Ca2YH7 (space group P3m1, no. 156) | r²SCAN | volume per atom: 11.3 Å³/atom
LiMgP (space group P4/nmm) | LAK | ΔE_f: -0.85 eV atom⁻¹
Fe3PdAs4 (space group P21/m, no. 11) | r²SCAN | maximum local magnetic moment: 2.18 μB | net magnetization: 0.00 T | unsigned degree of spin polarisation at E_F: 0.0 %
Li2MgO2 (space group Fdd2, no. 43) | r²SCANh | ΔE_f: -2.27 eV atom⁻¹
Na3FeO2 (space group P42/mnm) | r²SCAN | maximum local magnetic moment: 2.50 μB | net magnetization: 0.00 T | energy of the lowest non-ferromagnetic order relative to the ferromagnetic state: -11 meV per magnetic atom
SrRuNbO6 (space group P-31m, no. 162) | r²SCAN | volume per atom: 14.1 Å³/atom
Tl4OBr2 (space group I4/mmm, no. 139) | r²SCAN+rVV10 | volume per atom: 32.6 Å³/atom
Ca2Rh3Si (space group P63/mmc, no. 194) | r²SCAN | calculated band gap: 0.00 eV